First-principles data

Task: estimate the DFT (r2SCAN) result for Mg3Ir2ZnSi2 (#156).
Answer: dNN(Ir–Si) 2.39 Å, dNN(Mg–Zn) 2.72 Å, dNN(Mg–Ir) 2.75 Å and dNN(Mg–Si) 2.79 Å

Q: What does DFT (r2SCAN) give for Mo3C2 (#167)?
A: The dNN(Mo–C) is 2.10 Å.

Q: What does r²SCAN+rVV10 give for Sr6Bi2SbP (#14)?
A: The dNN(Sr–P) is 2.99 Å, the dNN(Sr–Sb) is 3.20 Å and the dNN(Sr–Bi) is 3.35 Å.

Task: estimate the DFT (r2SCAN) result for Ca2La3Ni2 (#12).
Answer: dNN(La–Ni) 2.83 Å and dNN(Ca–Ni) 3.09 Å

Q: What does r²SCAN+rVV10 give for K4Cu8Te11 (#12)?
A: The dNN(Cu–Te) is 2.55 Å and the dNN(K–Te) is 3.33 Å.

Q: What does DFT (r2SCAN) give for CuNi3Pd2Te8 (#160)?
A: The dNN(Cu–Te) is 2.56 Å, the dNN(Ni–Te) is 2.58 Å and the dNN(Pd–Te) is 2.61 Å.

Q: What does r²SCAN+rVV10 give for Rb2PaPo3 (C2/m)?
A: The dNN(Pa–Po) is 3.20 Å and the dNN(Rb–Po) is 3.54 Å.

Q: What does DFT (r2SCAN) give for Mn2Fe3 (C2/c)?
A: The minimum Fe–Fe interatomic distance is 2.50 Å and the dNN(Mn–Fe) is 2.56 Å.